{"compound": "MnFe2Pd3Ni6 intermetallic", "space_group": "Pmm2", "method": "optB88-vdW", "net magnetic moment μ [μB/atom]": 1.18}
{"compound": "Ca3CdO4", "space_group": "Cmmm", "system": "-1% uniaxial strain along [100]", "method": "PET-OMAD-S (machine-learned potential)", "frequency of the lowest Γ-point optical mode (negative values denote imaginary frequencies) [cm⁻¹]": 108.8}
{"compound": "V4AlS8 (vanadium aluminum sulfide)", "space_group": "F-43m", "system": "+2.25% shear strain between [001] and [110]", "method": "PBE", "D(E) averaged from about 0.4 eV below to about 0.4 eV above EF [states/eV per atom]": 0.407, "spin polarization near the Fermi level [%]": -27.79, "maximum local spin moment [μB]": 1.241, "total energy per atom referenced to zero strain [meV atom⁻¹]": 1.460, "stress in shear [GPa]": 1.172}
{"compound": "ordered Sn0.5Ge0.5Se", "system": "two-dimensional structure, +0.8% uniaxial strain in its plane, at right angles to a shortest lattice vector", "method": "HSE06", "remark": "doubtful: the k-points may have missed a band edge, or a crossing of bands", "ionisation energy [eV]": 4.38}